Task: estimate the HSE06 result for a C atom (bonded to 1 N at 1.53 Å and 3 Si at 1.95 to 1.98 Å; bonded to the added N; 1.4 Å into the 4H-SiC from the interface at the Si face (0001) of 4H-SiC) at a Si dangling bond (backed by three C) with N in place of the Si (charge +1; spin moment 1 μB; 1.2 Å into the 4H-SiC from the interface at the Si face (0001) of 4H-SiC) in a stack of SiO2/4H-SiC (polar faces) (remark: one small model of the interface).
Answer: C IAO charge (ground state) -0.65 e